Calculated properties

crystal & case & functional & remark & smallest bond length d(In–Cl) [Å] & d$_{max}$(In–Cl) [Å] & min. In-Ru bond length (to surface) [Å] & maximum In–Ru bond distance to the substrate [Å] & z − z(top heavy atom of the adsorbate-free surface) [Å] \\
\hline
Ru(0001), with a quarter layer of O in hcp hollows (2×2) & In atom (bonded to 3 Cl, and to 3 Ru of the surface) of intact adsorbed InCl3, coverage 0.99 per nm² & r2SCAN+rVV10 & partly dissociated, with a bond stretched by over 18%; at best metastable, as a reacted form is lower & 2.30 & 2.80 & 2.69 & 2.91 & 1.2 \\